Simulation summary

crystal	symmetry	functional	remark	total magnetic moment per atom [Bohr magnetons per atom]
MnIrO4	#10	MS-B86bl	doubtful	0.3